Calculated properties

BaPb5HfO8 [Immm, orthorhombic]; r²SCAN (remark: doubtful: the cell and its end members may not have kept one structure); energy of mixing ΔE_mix (reference states: Ba6HfO8 and Pb6HfO8, both in space group Fm-3m) -6.341 meV atom⁻¹